Q: What does hybrid DFT (HSE06) give for V5Tc5O24 (P1, no. 1)?
A: The largest local moment is 1.50 μ_B and the saturation magnetic polarisation J_s is 0.00 T.

Task: estimate the r2SCAN+U result for Li14Cu2Os7Ta9O48 (R3).
Answer: largest local moment 1.29 μ_B, saturation magnetic polarisation J_s 0.00 T and energy of the lowest non-ferromagnetic order relative to the ferromagnetic state -73 meV per magnetic atom

Q: What does DFT (r2SCAN) give for SrCoSc2S6 (C2/m, no. 12) (remark: the magnetic order is undecided)?
A: The largest local moment is 0.95 μ_B, the saturation magnetic polarisation J_s is 0.03 T, the Fermi-level spin polarization magnitude is 100 % and the energy of the lowest non-ferromagnetic order relative to the ferromagnetic state is 0.0 meV per magnetic atom.

Q: What does r2SCAN+U give for cobaltous oxide (C2/m, no. 12)?
A: The largest local moment is 2.58 μ_B, the saturation magnetic polarisation J_s is 0.00 T and the energy of the lowest non-ferromagnetic order relative to the ferromagnetic state is -66 meV per magnetic atom.
When CoO (Fm-3m) is measured, the ordered moment is 3.8 μB (for Co, bulk).

Q: What does DFT (r2SCAN) give for LiMnRh4Al6 (P-3m1, no. 164)?
A: The largest local moment is 3.37 μ_B, the saturation magnetic polarisation J_s is 0.00 T, the Fermi-level spin polarization magnitude is 0.00 % and the energy of the lowest non-ferromagnetic order relative to the ferromagnetic state is -15 meV per magnetic atom.

Q: What does DFT (r2SCAN) give for Mn2Ir (I4_1/amd, no. 141)?
A: The largest local moment is 3.63 μ_B, the saturation magnetic polarisation J_s is 0.00 T, the Fermi-level spin polarization magnitude is 0.00 % and the energy of the lowest non-ferromagnetic order relative to the ferromagnetic state is -421 meV per magnetic atom.

Task: estimate the DFT (r2SCAN) result for Mn2CoAl3 (C2/m, no. 12).
Answer: largest local moment 3.09 μ_B, saturation magnetic polarisation J_s 0.00 T, Fermi-level spin polarization magnitude 0.00 % and energy of the lowest non-ferromagnetic order relative to the ferromagnetic state -44 meV per magnetic atom

Task: estimate the hybrid DFT (HSE06) result for KLiLa5MoTc4O18 (P1).
Answer: largest local moment 1.62 μ_B, saturation magnetic polarisation J_s 0.09 T and energy of the lowest non-ferromagnetic order relative to the ferromagnetic state -199 meV per magnetic atom

Q: What does DFT (r2SCAN) give for Cu2ZrRuO6 (Pmn2_1, no. 31)?
A: The largest local moment is 0.62 μ_B and the saturation magnetic polarisation J_s is 0.00 T.

Q: What does DFT (r2SCAN) give for ScCo2Pt (R-3m) (remark: the magnetic order is undecided)?
A: The largest local moment is 1.77 μ_B, the saturation magnetic polarisation J_s is 0.00 T, the Fermi-level spin polarization magnitude is 0.00 % and the energy of the lowest non-ferromagnetic order relative to the ferromagnetic state is -2 meV per magnetic atom.

Q: What does r2SCAN+U give for Ac2CuFeO6 (R-3, no. 148)?
A: The largest local moment is 3.73 μ_B, the saturation magnetic polarisation J_s is 0.28 T and the energy of the lowest non-ferromagnetic order relative to the ferromagnetic state is 129 meV per magnetic atom.

Task: estimate the DFT-PBEsol result for LiCoNi4Ga2 (R-3m, no. 166) (remark: the magnetic order is undecided).
Answer: largest local moment 1.41 μ_B, saturation magnetic polarisation J_s 0.00 T, Fermi-level spin polarization magnitude 0.00 % and energy of the lowest non-ferromagnetic order relative to the ferromagnetic state -1 meV per magnetic atom

Task: estimate the r2SCAN+rVV10 result for Cu2NiWS5 (P3, no. 143) (remark: the magnetic order is undecided).
Answer: largest local moment 0.73 μ_B, saturation magnetic polarisation J_s 0.04 T, Fermi-level spin polarization magnitude 58 % and energy of the lowest non-ferromagnetic order relative to the ferromagnetic state 0.0 meV per magnetic atom

Q: What does DFT (r2SCAN) give for 2H-chromium disulfide?
A: The largest local moment is 1.62 μ_B, the saturation magnetic polarisation J_s is 0.00 T and the energy of the lowest non-ferromagnetic order relative to the ferromagnetic state is -122 meV per magnetic atom.

Task: estimate the DFT (r2SCAN) result for Ni6Ir (C2/m, no. 12).
Answer: largest local moment 0.86 μ_B, saturation magnetic polarisation J_s 0.80 T, Fermi-level spin polarization magnitude 71 % and energy of the lowest non-ferromagnetic order relative to the ferromagnetic state 60 meV per magnetic atom

Q: What does DFT (r2SCAN) give for CaCuZnMnSe4 (R3m, no. 160) (remark: the magnetic order is undecided)?
A: The largest local moment is 4.15 μ_B, the saturation magnetic polarisation J_s is 0.12 T, the Fermi-level spin polarization magnitude is 42 % and the energy of the lowest non-ferromagnetic order relative to the ferromagnetic state is -3 meV per magnetic atom.

Q: What does r2SCAN+rVV10 give for VNi3P3 (Pnma)?
A: The largest local moment is 0.66 μ_B, the saturation magnetic polarisation J_s is 0.00 T, the Fermi-level spin polarization magnitude is 0.00 % and the energy of the lowest non-ferromagnetic order relative to the ferromagnetic state is -12 meV per magnetic atom.

Q: What does r2SCAN+U give for LaCo2AlO5 (P21/c) (remark: the magnetic order is undecided)?
A: The largest local moment is 2.62 μ_B, the saturation magnetic polarisation J_s is 0.00 T and the energy of the lowest non-ferromagnetic order relative to the ferromagnetic state is -21 meV per magnetic atom.

Q: What does r2SCAN+U give for Ti2RuO5 (Pmmm) (remark: the magnetic order is undecided)?
A: The largest local moment is 1.00 μ_B, the saturation magnetic polarisation J_s is 0.15 T, the Fermi-level spin polarization magnitude is 68 % and the energy of the lowest non-ferromagnetic order relative to the ferromagnetic state is 2 meV per magnetic atom.

Q: What does DFT (r2SCAN) give for DyMnCo4 (P6_3mc, no. 186) (remark: 4f moments left out)?
A: The largest local moment is 3.94 μ_B, the saturation magnetic polarisation J_s is 1.45 T, the Fermi-level spin polarization magnitude is 68 % and the energy of the lowest non-ferromagnetic order relative to the ferromagnetic state is 113 meV per magnetic atom.

Task: estimate the DFT (r2SCAN) result for La2PtO5 (I4/mcm, no. 140) (remark: the magnetic order is undecided).
Answer: largest local moment 0.73 μ_B, saturation magnetic polarisation J_s 0.18 T, Fermi-level spin polarization magnitude 99 % and energy of the lowest non-ferromagnetic order relative to the ferromagnetic state 0.0 meV per magnetic atom

Task: estimate the DFT (r2SCAN) result for Rh7V3O20 (Cmmm, no. 65).
Answer: largest local moment 0.22 μ_B, saturation magnetic polarisation J_s 0.09 T and Fermi-level spin polarization magnitude 10 %

Q: What does DFT (r2SCAN) give for Fe3Cu2ZnAl4 (Pmmm, no. 47)?
A: The largest local moment is 2.28 μ_B, the saturation magnetic polarisation J_s is 0.00 T, the Fermi-level spin polarization magnitude is 0.00 % and the energy of the lowest non-ferromagnetic order relative to the ferromagnetic state is -19 meV per magnetic atom.

Task: estimate the DFT-PBEsol result for Ti2Co3CuGa2 (P4_2/mcm, no. 132).
Answer: largest local moment 0.86 μ_B, saturation magnetic polarisation J_s 0.22 T, Fermi-level spin polarization magnitude 27 % and energy of the lowest non-ferromagnetic order relative to the ferromagnetic state 8 meV per magnetic atom